Simulation summary

HSE06 predicts that an O vacancy near the interface of orthorhombic Hf0.5Zr0.5O2(100) on amorphous Al2O3 (3.4 Å into the amorphous Al2O3 from interface 1, at a site bonded to 3 Al, Fermi level at the VBM of orthorhombic Hf0.5Zr0.5O2, against O2 molecules) (remark: one site in one model; the defect moves or rebonds away from this site; a lower structure may be missing; not checked against measurements) has a defect formation energy in charge state +2 of -3.38 eV.

G0W0@ωB97X-D3(BJ)//ωB97X-D3(BJ) gives gaseous WMe4 (name: tetramethyltungsten) (remark: not checked against measurements) a binding energy of occupied level 7 counted down from the HOMO, degenerate levels counted once of 13.9 eV and a binding energy of occupied level 8 counted down from the HOMO, degenerate levels counted once of 21.6 eV.

PBEsol on HSE06 geometries predicts that a Ga-site vacancy neighboring a Si dopant on a Ga site in gallium(III) arsenide (GaAs) (charge -1, spin 1/2, about C1 symmetry, nucleus: As with 4 Ga at 2.45 to 2.48 Å, 4.08 Å from the atom with the most spin) (remark: the sign means little, as η is near 1) has a ⁷⁵As NQCC of 5.84 MHz.

PBEsol on HSE06 geometries predicts that a Sr dopant on a Hf site neighboring a Si dopant on a Hf site in monoclinic hafnia in P21/c (charge -1, spin 1/2, about C1 symmetry, nucleus: Hf with 7 O at 2.01 to 2.33 Å, 2.1 Å from the atom with the most spin) (remark: this charge is never the stable one; the isotropic part lacks core polarization) has an isotropic component of the ¹⁷⁷Hf hyperfine tensor of -10.4 MHz and an axial part (A∥ − A_iso)/2 of the ¹⁷⁷Hf hyperfine tensor of 0.58 MHz.

HSE06 predicts that Co on La's site in hexagonal La2O3 in P-3m1 (charge +1, spin 5/2, about C3v symmetry, nucleus: La with 7 O at 2.34 to 2.82 Å, 5.34 Å from the atom with the most spin) has a local spin population from Voronoi analysis of 0.000 electrons.

r2SCAN gives Ga_As near the interface of Al2O3-capped, cation-terminated In0.5Ga0.5As(001) (site 5.0 Å inside In0.5Ga0.5As from interface 1, where the upper (001) face of In0.5Ga0.5As, terminated by cations, meets Al2O3, with 2 Ga and 2 In nearest neighbours) (remark: one site in one model; one charge is only metastable; the same calculation in HSE06 missed its lab check) a 0/-1 CTL relative to the In0.5Ga0.5As VBM of 0.21 eV and a -1/-2 CTL relative to the In0.5Ga0.5As VBM of 0.57 eV.

r2SCAN gives an O atom (bonded to 3 Ga; 2.83 Å from the defect) at interstitial H (charge -1; as H on metal; nearest metals Ga at 1.6 Å, Ga at 2.1 Å, In at 3.1 Å, Ga at 3.3 Å and Ga at 3.4 Å) in amorphous In-Ga-Zn oxide (In:Ga:Zn = 1:4:1) (remark: such values missed their lab check; a learned potential made the glass; usually not the lowest form at this charge; includes a lasting rearrangement of the glass) a NQCC C_Q for ¹⁷O of 4.84 MHz and a η (EFG) of 0.30.

r2SCAN predicts that a Zn atom (neighbours O at 1.86, 1.86 and 1.87 Å; nearest metal Zn at 2.93 Å; 2.38 Å from the defect) at an O vacancy (charge +2; the missing O was bonded to 1 Ga and 2 Zn; nearest metals Zn at 2.4 Å, Zn at 2.5 Å, Ga at 3.0 Å, Zn at 3.1 Å and Ga at 3.3 Å) in amorphous phase of In-Ga-Zn-O with 1:1:2 cation stoichiometry (remark: not checked against measurements; a learned potential made the glass; without the cell's charged background, about 0.2 eV higher per unit of positive charge; with the core hole its sign may differ) has an initial-state contribution to the Zn 1s binding energy shift from the average over Zn atoms in the defect-free film of 0.65 eV and an initial-state Zn 1s core-level binding energy shift relative to the same atom in the defect-free structure of 1.09 eV.

binary-encounter-Bethe (BEB) theory on G0W0 levels//ωB97X-D3(BJ) predicts that gaseous Si(allyl)(OMe)3 (name: (allyl)trimethoxysilane) (remark: this method missed its lab check) has a peak electron-impact TICS of 25.1 Å².

PBEsol ΔSCF on r2SCAN+rVV10 geometries predicts that a Se atom (in HSe; bonded to H, and to 2 Zr of the surface) of reacted H2Se (split into HSe (on Zr) and H (on O)) on bare monoclinic-phase ZrO2 (-111) substrate (adsorbed at an areal density of 0.75/nm²) (remark: its lab check passed, but had no case like this; its calibration, in a metal, may not carry over; other products may be lower) has a binding energy Eb of the selenium 3d5/2 level with respect to the vacuum level of the surface without adsorbates (calibrated to one measured line) of 59.10 eV.

RPBE//rev-vdW-DF2 gives the reaction Ni(CH2CHCH)* → Ni* + CH2CHCH* on Ni-terminated δ-Ni2Si(100) (axes b < a < c) precovered with 8.6 SiCl per nm² (in-plane cell area 1.05 nm²) (remark: the layer has a lower arrangement that the search missed; the barrier may be far too high, as the path may not begin at the reactant's lowest pose; the saddle has no imaginary mode on a rigid slab; the layer rearranges into a higher form than its reference, and a lower one may exist) a coverage-induced shift of the transition-state energy from its clean-surface value, both relative to the gas phase of 4.13 eV.

r2SCAN+rVV10 gives the reaction F* + H* → HF(g) (recombinative desorption) at two neighbouring top atoms (Ge-F and Ge-H) on Ge(111) surface with all other surface sites capped by H (A = 1.25 nm² per surface cell) (remark: this method missed its lab check on barriers) an activation barrier of 1.88 eV, an Eb,rev referenced to the adsorbed products of 0.22 eV and an overall kinetic barrier for reaction and desorption (largest cumulative climb between any state and a later one) of 2.07 eV.

ωB97M-V/SMD//B3LYP-D4 with no outer waters predicts that [Pb(C10H12N2O8)]²⁻ dissolved in water (roughly trigonal prismatic, singlet, ligand bound by 2 amine N and 4 carboxyl O; ligand, in any protonation state: ethylenediaminetetraacetate) has an IAO net charge q(Pb) of 1.11 e and an intrinsic atomic orbital charge on the ethylenediaminetetraacetate ligand of -3.11 e.

harmonic transition-state theory on RPBE//rev-vdW-DF2 predicts that the reaction Si2H6* → SiH3SiH2* + H* on Si-terminated Mo3Si(110) precovered with 17.0 O per nm² (1.35 nm² cell) (remark: the surface itself rearranges; the layer rearranges into a lower form than its reference; it may split as it lands; the layer has a lower arrangement that the search missed; the barrier may be too high, as the path starts above the reactants' lowest state; counts from the reactant's rearranged layer; the top may be too high, as its layer is in a higher form than the reactant's; the search may have missed a lower arrangement of the layer; may include a further rebuilding of the surface; the reactant is unbound in this method, so this means little) has a log10 k_fwd (s⁻¹) at 200 °C of -34.2, a log10 k_fwd (s⁻¹) at 300 °C of -26.1 and a log10 k_fwd (s⁻¹) at 400 °C of -20.3.

RPBE on rescaled r2SCAN geometries predicts that an interstitial nitrogen atom paired with a substitutional phosphorus atom on the ruthenium site in ruthenium metal (Ru) in P63/mmc (96-site supercell, pair distance 1.67 Å, no shared host neighbors, N coordinated to 3 Ru) (remark: not checked against measurements; the interaction reaches far, so further shells and periodic images may matter) has a binding energy of the complex (positive if association is favoured) of 1.082 eV.

DD-RSH-CAM gives a Fe dopant on a Ti site in PZT 50/50 (Pb2ZrTiO6) in R3m a shortest Fe–O separation, defect charge +1 of 1.95 Å, an off-center displacement of Fe (charge state +1) of 0.25 Å, a shortest Fe–O separation, defect charge 0 of 1.97 Å, an off-center displacement of Fe (charge state 0) of 0.19 Å, a shortest Fe–O separation, defect charge -1 of 1.96 Å and an off-center displacement of Fe (charge state -1) of 0.05 Å.